DFT results

1. polar o-phase (Pca21) Hf₀.₅Zr₀.₅O₂ (101) film with 8 layers of metal ions and vacuum on both sides, polarization along c, alternating Hf/Zr cation planes, 37 Å² surface cell with 3 O added per face in a peroxo configuration: r²SCAN+rVV10 (remark: not checked against measurements; includes the effect of the field from its faces' net charge; the bare film is only metastable) energy of the peroxide-bearing film minus that of the bare film and the O₂ consumed, per added O 0.192 eV
2. a free-standing (100) film of 6 cation layers cut from antipolar orthorhombic (Pbca) HfO2, indexed on a 10.0 × 5.2 × 5.0 Å cell, with 2 × (O replaced by 2 F) on each face per 26 Å² cell: r²SCAN+rVV10 (remark: not checked against measurements; the bare film is only metastable) ΔE_rxn per O exchanged for 2 F (clean-slab reference, HF consumed, H₂O formed, negative if favored) -2.726 eV, IE shift vs. bare film (from bulk E_v, avg. of both faces) -0.09 eV
3. polar o-phase (Pca21) ZrO₂ (010) film with 6 layers of metal ions and vacuum on both sides, polar along c, each face carrying 2 NH₃ per 27 Å² surface cell: one-shot HSE06 on r²SCAN+rVV10 orbitals and geometries (remark: not checked against measurements; the bare film is only metastable) E_ads per NH₃ on the clean slab (negative if exothermic) -0.977 eV